* Sn2TeSe (#26): PET-OMAD-S (machine-learned potential) (remark: doubtful: it includes the strain energy of another functional's geometry) energy of formation -0.3 eV/atom
* GePbC2 (#160): MACE-MPA-0 (machine-learned potential) (remark: doubtful: it relaxed to a cell whose proportions differ from the given one's by over 8%) energy of formation 0.8 eV/atom
* Mg2ScGa3O8 (Cm): PBE energy of formation -2.4 eV/atom
* TaScPb2O6 (#38): PBE energy of formation -2.4 eV/atom